Simulation summary

Formula & Space group & System & Theory & Result \\
\hline
NbCr$_6$Ge$_6$ & #191 & - & PET-OMat-S (machine-learned potential) & G$_{Hill}$ 98.81 GPa; VRH-averaged elastic modulus E 247.4 GPa; elastic stiffness coefficient c$_{11}$ 290.2 GPa; elastic stiffness coefficient c$_{12}$ 113.0 GPa; elastic stiffness coefficient c$_{13}$ 89.29 GPa; elastic stiffness coefficient c$_{33}$ 333.5 GPa \\
Mn4NiC2As & P-6m2 & -0.8% biaxial strain in the (11-20) plane & PBEsol & lattice strain Δd/d$_0$ of the (11$\bar{2}$0) planes 0.707 % \\